formula	case	theory	remark	reaction energy [eV]
vacant O site near the junction of HfO2 with the (001) surface of Si	2.7 Å into the amorphous HfO2 from interface 1, the upper (001) face of Si against HfO2, total charge 0, reaction: the O vacancy + H2 → 2 H on its cations	HISS	one path at one site in one model; the start was held apart, and is no minimum; the H2 is bound to the site; not checked against measurements	-2.21